r2SCAN+rVV10 predicts that BaSr2In2As4 (space group C2/m) has a volume of 29 Å3/atom. DFT (r2SCAN) predicts that BaSrPtAg (space group F-43m) has a nearest-neighbour Ba–Ag distance of 3.33 Å, a nearest-neighbour Ba–Pt distance of 3.33 Å and a nearest-neighbour Sr–Pt distance of 3.33 Å. DFT (r2SCAN) gives Mg2AuBi (space group P4/mmm) a ρλ along the worst axis of 12.3 ×10⁻¹⁶ Ω m². DFT (r2SCAN) gives LiRhSnO4 (space group Imma) a m*_DOS (electrons) of 0.75 mₑ, a 300 K effective density of conduction-band states NC of 1.6e+19 per cm³, an energy difference between the first and second conduction bands of 0.54 eV, a hole effective mass of 4.3 mₑ, a DOS effective mass m*_DOS (holes) of 4.5 mₑ and a Nv at room temperature of 2.4e+20 per cm³.